- Bi2Se3 [C2/m], Se on Bi's site, site 4i at 0.23 0 0.7: r2SCAN+rVV10 with HSE06 band edges E(+/−) - E$_{VBM}$ 0.69 eV, E$_{CBM}$ - E(+/−) 0.15 eV
- orthorhombic Zr$_{3}$O$_{3}$N$_{2}$ [Cmcm, no. 63], Cl$_{\mathrm{O}}$ defect, 8f (0, 0.04, 0.12): hybrid DFT (HSE06) E(+/0) - E$_{VBM}$ 3.57 eV, E$_{CBM}$ - E(+/0) 0.51 eV, E(0/−) - E$_{VBM}$ 3.78 eV, E$_{CBM}$ - E(0/−) 0.30 eV
- Sn3GeO8 [Immm], interstitial H: DD-RSH-CAM E(+/0) - E$_{VBM}$ 4.18 eV, E$_{CBM}$ - E(+/0) 0.02 eV
- tetragonal Ba$_{3}$InSe$_{4}$Br [I4/mcm, no. 140], N$_{\mathrm{Se}}$ defect: r2SCAN+rVV10 with HSE06 band edges E(3+/2+) - E$_{VBM}$ 0.33 eV, E$_{CBM}$ - E(3+/2+) 2.82 eV, E(2+/+) - E$_{VBM}$ 0.54 eV, E$_{CBM}$ - E(2+/+) 2.60 eV, E(+/0) - E$_{VBM}$ 1.10 eV, E$_{CBM}$ - E(+/0) 2.04 eV
- 4H-silicon carbide, Li$_{\mathrm{Si}}$ defect, position 2a, x/a = 0, y/b = 0, z/c = 0: DD-RSH-CAM E(2−/3−) - E$_{VBM}$ 2.29 eV, E$_{CBM}$ - E(2−/3−) 1.07 eV
- hexagonal Rb3Sb [P63/mmc], Sn on Sb's site: r2SCAN+rVV10 with HSE06 band edges E(+/0) - E$_{VBM}$ 0.26 eV, E$_{CBM}$ - E(+/0) 0.39 eV
- tetragonal BeZnSn$_{2}$As$_{4}$ [I$\bar{4}$, no. 82], Li$_{\mathrm{Be}}$ defect: hybrid DFT (HSE06) E(0/−) - E$_{VBM}$ 0.03 eV, E$_{CBM}$ - E(0/−) 1.12 eV
- orthorhombic Zn$_{2}$TaN$_{3}$ [Cmc2$_{1}$, no. 36], Ta$_{\mathrm{Zn}}$ defect: hybrid DFT (HSE06) E(0/−) - E$_{VBM}$ 3.43 eV, E$_{CBM}$ - E(0/−) 0.07 eV
- orthorhombic CdGeAsP [I2$_{1}$2$_{1}$2$_{1}$, no. 24], In$_{\mathrm{Cd}}$ defect: hybrid DFT (HSE06) E(+/0) - E$_{VBM}$ 1.05 eV, E$_{CBM}$ - E(+/0) 0.00 eV
- tetragonal tungsten trioxide (WO$_{3}$) [P$\bar{4}$2$_{1}$m, no. 113], F$_{\mathrm{O}}$ defect, 4e Wyckoff site, (x, y, z) = (0.24, 0.74, 0.51): DD-RSH-CAM (remark: further charges may be stable; The perfect crystal gains by a distortion that a defect or a carrier set off in another calculation, so it is probably unstable at 0 K, and these numbers are for the undistorted form) E(+/0) - E$_{VBM}$ 3.38 eV, E$_{CBM}$ - E(+/0) 0.01 eV
- orthorhombic calcium indium sulfide (CaIn$_{2}$S$_{4}$) [Cccm, no. 66], Ni$_{\mathrm{In}}$ defect: r2SCAN with HSE06 band edges E(+/0) - E$_{VBM}$ 0.34 eV, E$_{CBM}$ - E(+/0) 2.77 eV, E(0/−) - E$_{VBM}$ 1.09 eV, E$_{CBM}$ - E(0/−) 2.02 eV, E(−/2−) - E$_{VBM}$ 2.96 eV, E$_{CBM}$ - E(−/2−) 0.15 eV
- La3InO6 [Cmc21], Mg on In's site: r2SCAN with HSE06 band edges E(+/0) - E$_{VBM}$ 0.47 eV, E$_{CBM}$ - E(+/0) 3.81 eV, E(0/−) - E$_{VBM}$ 0.92 eV, E$_{CBM}$ - E(0/−) 3.36 eV